At the DFT (r2SCAN) level, Chevrel-phase TlMo6S8 shows a D_calc of 5.86 g cm⁻³, a decomposition energy (negative if stable) of 35 meV per atom, a cohesive energy of 4.74 eV/atom and a DOS(EF) of 0.67 per eV per atom.

According to DFT-PBEsol, Pt2In3Al in I-42d has a formation energy of -0.15 eV/atom.

At the r²SCAN+rVV10 level, MgTeO4 in Cmmm shows a D_calc of 5.43 g cm⁻³, a decomposition energy (negative if stable) of 23 meV per atom and a cohesive energy of 4.44 eV/atom.

According to DFT (r2SCAN), YAuO2 in R-3m has a high-frequency dielectric constant ε∞ (r2SCAN) of 5.12.

According to DFT (r2SCAN), Na4MgGe in P4/nmm has a D_calc of 1.66 g cm⁻³, a decomposition energy (negative if stable) of 54 meV per atom and a DOS(EF) of 0.40 per eV per atom.

At the r²SCAN+D4 level, Ta2BSe2 in R-3m shows a cell volume per atom of 18.0 A^3/atom.

At the DFT (r2SCAN) level, CaMgHg2 in Fm-3m shows a net magnetic moment μ of 0.00 μ_B/atom.

According to DFT (r2SCAN), ZrBeB in P-6m2 has a net magnetic moment μ of 0.00 μ_B/atom.

At the DD-r²SCANH with spin-orbit coupling level, tantalum oxyphosphate in Pna2_1 shows an offset of the lowest direct gap above the band gap computed with DD-r²SCANH of 0.00 eV.

At the r²SCAN+rVV10 level, LAH in Cmmm shows a formation energy of -0.23 eV/atom. When LiAlH4 (P21/c) is measured, the formation enthalpy is -28.5 kcal/mol (298 K).

According to DFT (r2SCAN), Li2MgO2 in Pbcn has a shear modulus G of 51.8 GPa and a Young's modulus of elasticity of 125 GPa.

At the DFT (r2SCAN) level, CaMn2As2 in I4/mmm shows a D_calc of 4.87 g cm⁻³ and a cohesive energy of 3.69 eV/atom.